Crystal, System, Method, Remark, Activation energy from the adsorbed state [eV], ETS relative to the separated reactants [eV], "Activation barrier for the reverse reaction, starting from the adsorbed products [eV]", "Overall kinetic barrier (largest E_later − E_earlier over all pairs of states, counting desorption) [eV]"
a-SiO2 (4.1 OH/nm²), "reaction (O)2ZrCl2* + H2O → (O)2ZrCl(OH)* + HCl (co-reactant's ligand exchange; following O-H* + ZrCl4 → O-ZrCl3* + HCl and then O-H* + O-ZrCl3* → (O)2ZrCl2* + HCl; the grafted Zr is bonded to two O and one OH of the surface), slab area 1.45 nm² per cell", rev-vdW-DF2//r2SCAN+rVV10, r2SCAN+rVV10 missed its lab check on barriers; one patch of a glass that a learned potential made, 0.87, -0.14, 0.01, 1.38